When the (100) Al<sub>2</sub>In<sub>3</sub>AsSb<sub>4</sub> surface in C2, No. 5 (19.8 Å thick layer) is calculated with r²SCAN+SOC (remark: doubtful: it includes the strain energy of another functional's geometry), the surface energy is 0.74 J/m2.
When the (010) Ni<sub>2</sub>V<sub>4</sub>P<sub>3</sub> surface in Amm2, No. 38 (15.7 Å thick layer) is calculated with DFT-r2SCAN, the surface energy is 2.18 J/m2.
When the (100) CoTaZrSi<sub>2</sub> surface in I-4m2, No. 119 (5.7 Å thick layer) is calculated with PET-OMat-S (machine-learned potential), the surface energy is 1.86 J/m2.
We ran DFT-PBEsol on the (100) surface of CsTaSBr4 in C2 (11.3 Å film) and found that its surface energy is 0.02 J/m2.